DFT results

We ran DD-RSH-CAM on a $\mathrm{C_{O}}$ center in Ca$_{4}$P$_{6}$O$_{19}$ in #2 (2i site at (0.39, 0.73, 0.72)) and found that its transition level above valence band (-1/-2) is 6.46 eV and its transition level below conduction band (-1/-2) is 3.67 eV.

We ran HSE06 on a $\mathrm{Se_{i}}$ center in Mg$_{3}$ZnSe$_{4}$ in #215 and found that its transition level above valence band (+2/+1) is 0.12 eV, its transition level below conduction band (+2/+1) is 3.13 eV, its transition level above valence band (+1/0) is 0.39 eV, its transition level below conduction band (+1/0) is 2.86 eV, its transition level above valence band (0/-2) is 2.70 eV and its transition level below conduction band (0/-2) is 0.55 eV.

We ran HSE06 on S on O's site in MgO in Fm-3m (remark: further charges may be stable) and found that its transition level above valence band (+4/+1) is 0.46 eV, its transition level below conduction band (+4/+1) is 6.08 eV, its transition level above valence band (+1/0) is 0.65 eV and its transition level below conduction band (+1/0) is 5.89 eV.

We ran r2SCAN+rVV10 with HSE06 band edges on a $\mathrm{Va_{In}}$ center in InBr$_{3}$ in #148 and found that its transition level above valence band (+1/0) is 1.21 eV, its transition level below conduction band (+1/0) is 2.59 eV, its transition level above valence band (-2/-3) is 2.89 eV and its transition level below conduction band (-2/-3) is 0.91 eV.